Calculations on the 121Sb Mössbauer spectrum of Pd3Bi2Sb2 (C2/m) with r2SCAN yield an antimony isomer shift referenced to InSb of -1.71 mm/s, a Mössbauer quadrupole coupling of antimony of 2.48 mm/s, a V<sub>zz</sub> at the Sb nucleus of -5.66 ×10²¹ V/m² and a η<sub>Q</sub>(Sb) of 0.37. Calculations on Sb-121 Mossbauer data on Ta<sub>3</sub>Sb (P4/mmm, #123) with r2SCAN yield an antimony isomer shift referenced to InSb of 2.79 mm/s, a Mössbauer quadrupole coupling of antimony of -2.02 mm/s, a V<sub>zz</sub> at the Sb nucleus of 4.62 ×10²¹ V/m² and a η<sub>Q</sub>(Sb) of 0.00. Calculations on Sb-121 Mossbauer data on Ca<sub>5</sub>Zn<sub>2</sub>Sb (I4/mcm, #140) with r2SCAN yield an antimony isomer shift referenced to InSb of 1.15 mm/s, a Mössbauer quadrupole coupling of antimony of -1.72 mm/s, a V<sub>zz</sub> at the Sb nucleus of 3.92 ×10²¹ V/m² and a η<sub>Q</sub>(Sb) of 0.00. Calculations on Sb-121 Mossbauer data on AuPbSb (P6<sub>3</sub>mc, #186) with r²SCAN+rVV10 yield an antimony isomer shift referenced to InSb of -1.15 mm/s, a Mössbauer quadrupole coupling of antimony of -0.49 mm/s, a V<sub>zz</sub> at the Sb nucleus of 1.12 ×10²¹ V/m² and a η<sub>Q</sub>(Sb) of 0.00. Calculations on Sb-121 Mossbauer data on Mg<sub>16</sub>Al<sub>12</sub>Sb (Cm, #8) with r2SCAN yield an antimony isomer shift referenced to InSb of -1.46 mm/s, a Mössbauer quadrupole coupling of antimony of -2.88 mm/s, a V<sub>zz</sub> at the Sb nucleus of 6.57 ×10²¹ V/m² and a η<sub>Q</sub>(Sb) of 0.30. With r2SCAN, we obtain for Sb-121 Mossbauer data on Ba<sub>2</sub>Pt<sub>3</sub>SbO<sub>12</sub> (R-3m, #166) an antimony isomer shift referenced to InSb of 7.74 mm/s, a Mössbauer quadrupole coupling of antimony of -0.93 mm/s, a V<sub>zz</sub> at the Sb nucleus of 2.12 ×10²¹ V/m² and a η<sub>Q</sub>(Sb) of 0.00. Calculations on the 121Sb Mössbauer spectrum of TiTaSbO6 (P-1) with r2SCAN yield an antimony isomer shift referenced to InSb of -5.30 mm/s, a Mössbauer quadrupole coupling of antimony of 15.65 mm/s, a V<sub>zz</sub> at the Sb nucleus of -35.7 ×10²¹ V/m² and a η<sub>Q</sub>(Sb) of 0.33. Calculations on the 121Sb Mössbauer spectrum of TiFeSb (Pnma) with r2SCAN yield an antimony isomer shift referenced to InSb of 2.70 mm/s, a Mössbauer quadrupole coupling of antimony of -1.38 mm/s, a V<sub>zz</sub> at the Sb nucleus of 3.15 ×10²¹ V/m² and a η<sub>Q</sub>(Sb) of 0.46. With r2SCAN, we obtain for the 121Sb Mössbauer spectrum of TiNb2Sb (Ama2) an antimony isomer shift referenced to InSb of 3.21 mm/s, a Mössbauer quadrupole coupling of antimony of -0.29 mm/s, a V<sub>zz</sub> at the Sb nucleus of 0.67 ×10²¹ V/m² and a η<sub>Q</sub>(Sb) of 0.36. Calculations on Sb-121 Mossbauer data on Au<sub>2</sub>SbSe (Cm, #8) with r2SCAN yield an antimony isomer shift referenced to InSb of -3.05 mm/s, a Mössbauer quadrupole coupling of antimony of -10.52 mm/s, a V<sub>zz</sub> at the Sb nucleus of 24.0 ×10²¹ V/m² and a η<sub>Q</sub>(Sb) of 0.30. With r2SCAN, we obtain for Sb-121 Mossbauer data on Yb<sub>2</sub>YSbO<sub>6</sub> (P2<sub>1</sub>/c, #14) an antimony isomer shift referenced to InSb of 5.35 mm/s, a Mössbauer quadrupole coupling of antimony of 1.03 mm/s, a V<sub>zz</sub> at the Sb nucleus of -2.35 ×10²¹ V/m² and a η<sub>Q</sub>(Sb) of 0.88. With r2SCAN, we obtain for Sb-121 Mossbauer data on YFe<sub>4</sub>Sb<sub>12</sub> (Im-3, #204) an antimony isomer shift referenced to InSb of -0.66 mm/s, a Mössbauer quadrupole coupling of antimony of 7.77 mm/s, a V<sub>zz</sub> at the Sb nucleus of -17.7 ×10²¹ V/m² and a η<sub>Q</sub>(Sb) of 0.46.